Compound, Symmetry, System, Theory, Remark, Result
CdTe, -, "Hf_Cd, 1 in 16", DFT (r2SCAN), doubtful, ΔE_sub 1.5 eV
(1 1 0) orthorhombic Al₂Se₃ surface, No. 44, 10.9 Å film, DFT (r2SCAN), -, surface energy γ 0.5 J/m^2
orthorhombic Hf₄Zr₂FeAs₂, No. 38, -, mBEEF, -, formation energy per atom -0.6 eV per atom
monoclinic K₂Li₂PbO₄, No. 12, "V_K⁰, 27-atom cell", DFT (LDA), -, total spin moment m_s of the cell 1 Bohr magnetons; largest on-site spin moment 0.297 Bohr magnetons
monoclinic Y₆PSe₃S₂, No. 12, -, HISS, -, D(E) averaged from about 0.4 eV below to about 0.4 eV above E_F 0.305 states/eV per atom
tetragonal Ti₃Cu₄In, No. 123, "V_In⁰, 32-atom cell", DFT (r2SCAN), -, D(E) averaged from about 0.4 eV below to about 0.4 eV above E_F 0.718 states/eV per atom; DOS spin polarization near E_F 13.85 %; total spin moment m_s of the cell 9.544 Bohr magnetons; largest on-site spin moment 1.001 Bohr magnetons
Hf2CSb, R-3m, -, PET-MAD-S 1.6 (machine-learned potential), -, formation energy per atom -0.9 eV per atom
orthorhombic Fe₄CoNi₃B₄, No. 38, "B_Fe⁰ (next to 4 B, 1 Co, 3 Fe and 7 Ni), 36-atom cell, from the pure elements", DFT (PBEsol), -, E_f 1.4 eV